{"compound": "NaY(SO4)2", "space_group": "P2_1/m", "method": "DFT-r2SCAN", "remark": "without LO-TO splitting", "highest optical phonon frequency at Γ [1/cm]": 1288}